DFT results

Q: What does r²SCAN+rVV10 give for RbKHg2As2 (P-3m1)?
A: The density of states at the Fermi level is 0.034 per eV per atom.